Simulation summary

RPBE on rescaled r²SCAN geometries run on Cu3Al (space group No. 59), isolated [001] wire in vacuum, 0.64 nm in diameter,, stoichiometry Al3Cu9, 12 atoms per cell along the wire, b longer than a, T = 300 K, current ∥ wire axis (remark: not checked against measurements; partly reconstructed from the ideal cut) finished: ballistic conductance (Fermi level shifted by -0.2 eV) = 3.06 G₀, ballistic conductance (Fermi level shifted by -0.1 eV) = 3.64 G₀, ballistic conductance (Fermi level shifted by +0.1 eV) = 2.99 G₀, ballistic conductance (Fermi level shifted by +0.2 eV) = 3.84 G₀
r²SCAN run on Cu2Al3 (space group No. 164), isolated [2-1-10] wire in vacuum, 0.56 nm in diameter,, 7 atoms per unit cell, composition Al4Cu3, T = 300 K, transport along the wire axis (remark: not checked against measurements; very sensitive to the Fermi level) finished: ballistic conductance (Fermi level shifted by -0.2 eV) = 2.00 G₀, ballistic conductance (Fermi level shifted by -0.1 eV) = 2.14 G₀, ballistic conductance (Fermi level shifted by +0.1 eV) = 1.15 G₀, ballistic conductance (Fermi level shifted by +0.2 eV) = 1.86 G₀
PBEsol on rescaled r²SCAN geometries run on Al3Hf (space group No. 139), isolated [100] wire in vacuum, 1.15 nm in diameter,, D0_22, 24-atom repeat unit (Al18Hf6), T = 300 K, axial transport (remark: not checked against measurements; partly reconstructed from the ideal cut) finished: ballistic conductance = 5.40 G₀, ballistic conductance per cross-sectional area = 0.403 ×10¹⁵ S/m², ratio to the bulk's ballistic conductance per area = 0.774, ratio to the bulk's conductivity (at the same constant relaxation time) = 0.288
r²SCAN run on Ru2Si (space group No. 62), isolated [001] wire in vacuum, 0.58 nm in diameter,, 15 atoms per unit cell, composition Ru10Si5, T = 300 K, transport along the wire axis (remark: not checked against measurements; partly reconstructed from the ideal cut; magnetic here, unlike the bulk, perhaps spuriously; functionals differ widely on its moments; gapped, so only thermal carriers conduct and the value is very unsure) finished: ballistic conductance = 0.0637 G₀, ballistic conductance per cross-sectional area = 0.0187 ×10¹⁵ S/m², ratio to the bulk's ballistic conductance per area = 0.0345, ratio to the bulk's conductivity (at the same constant relaxation time) = 0.0072
RPBE on rescaled r²SCAN geometries run on triniobium aluminide (space group No. 223), isolated [111] wire in vacuum, 0.77 nm in diameter,, 24 atoms per unit cell, composition Al6Nb18, T = 300 K, transport along the wire axis (remark: not checked against measurements; functionals differ widely on its moments) finished: ballistic conductance = 4.92 G₀, ballistic conductance per cross-sectional area = 0.801 ×10¹⁵ S/m², ratio to the bulk's ballistic conductance per area = 0.796, ratio to the bulk's conductivity (at the same constant relaxation time) = 0.783, share of the ballistic conductance in the majority spin channel = 38 %
RPBE on rescaled r²SCAN geometries run on tantalum disilicide (space group No. 180), isolated [2-1-10] wire in vacuum, 1.07 nm in diameter,, 30 atoms per unit cell, composition Ta10Si20, T = 300 K, transport along the wire axis (remark: not checked against measurements; partly reconstructed from the ideal cut; functionals differ widely on its moments) finished: ballistic conductance (Fermi level shifted by -0.2 eV) = 3.91 G₀, ballistic conductance (Fermi level shifted by -0.1 eV) = 3.18 G₀, ballistic conductance (Fermi level shifted by +0.1 eV) = 2.03 G₀, ballistic conductance (Fermi level shifted by +0.2 eV) = 2.91 G₀
PBEsol + non-self-consistent spin-orbit coupling on rescaled r²SCAN geometries run on Al3Ir (space group No. 194), isolated [2-1-10] wire in vacuum, 1.35 nm in diameter,, 40 atoms per unit cell, composition Al30Ir10, T = 300 K, transport along the wire axis (remark: not checked against measurements) finished: ballistic conductance = 7.56 G₀, ballistic conductance per cross-sectional area = 0.409 ×10¹⁵ S/m², ratio to the bulk's ballistic conductance per area = 1.53, ratio to the bulk's conductivity (at the same constant relaxation time) = 1.08
r²SCAN run on platinum dialuminide (space group No. 225), isolated [100] wire in vacuum, 1.15 nm in diameter,, 36 atoms per unit cell, composition Al24Pt12, T = 300 K, transport along the wire axis (remark: not checked against measurements; partly reconstructed from the ideal cut) finished: ballistic conductance = 5.94 G₀, ballistic conductance per cross-sectional area = 0.441 ×10¹⁵ S/m², ratio to the bulk's ballistic conductance per area = 0.478, ratio to the bulk's conductivity (at the same constant relaxation time) = 0.257
r²SCAN run on osmium monosilicide (space group No. 221), isolated [111] wire in vacuum, 0.87 nm in diameter,, 24 atoms per unit cell, composition Os12Si12, T = 300 K, transport along the wire axis (remark: not checked against measurements; another spin state competes) finished: ballistic conductance (Fermi level shifted by -0.2 eV) = 8.70 G₀, ballistic conductance (Fermi level shifted by -0.1 eV) = 8.48 G₀, ballistic conductance (Fermi level shifted by +0.1 eV) = 4.98 G₀, ballistic conductance (Fermi level shifted by +0.2 eV) = 4.10 G₀
r²SCAN run on titanium trialuminide (space group No. 139), isolated [100] wire in vacuum, 1.02 nm in diameter,, D0_22, 20-atom repeat unit (Al15Ti5), T = 300 K, axial transport (remark: not checked against measurements; magnetic here, unlike the bulk, perhaps spuriously; functionals differ widely on its moments; a lower magnetic state may have been missed) finished: ballistic conductance = 3.41 G₀, ballistic conductance per cross-sectional area = 0.323 ×10¹⁵ S/m², ratio to the bulk's ballistic conductance per area = 0.587, ratio to the bulk's conductivity (at the same constant relaxation time) = 0.383, share of the ballistic conductance in the majority spin channel = 42 %
PBEsol + non-self-consistent spin-orbit coupling on rescaled r²SCAN geometries run on platinum silicide (space group No. 62), isolated [010] wire in vacuum, 1.35 nm in diameter,, 34 atoms per unit cell, composition Pt17Si17, T = 300 K, transport along the wire axis (remark: not checked against measurements) finished: ballistic conductance (Fermi level shifted by -0.2 eV) = 8.28 G₀, ballistic conductance (Fermi level shifted by -0.1 eV) = 8.68 G₀, ballistic conductance (Fermi level shifted by +0.1 eV) = 7.48 G₀, ballistic conductance (Fermi level shifted by +0.2 eV) = 7.44 G₀
r²SCAN run on NbAs (space group I41md), free-standing 1.65 nm diameter [100] nanowire, 42 atoms per repeat, as Nb21As21, 300 K, current along the wire (remark: not checked against measurements; partly reconstructed from the ideal cut; magnetic here, unlike the bulk, perhaps spuriously; its moments gain little, and may vanish with more k-points) finished: ballistic conductance = 6.37 G₀, ballistic conductance per cross-sectional area = 0.230 ×10¹⁵ S/m², ratio to the bulk's ballistic conductance per area = 4.56, ratio to the bulk's conductivity (at the same constant relaxation time) = 1.77, share of the ballistic conductance in the majority spin channel = 53 %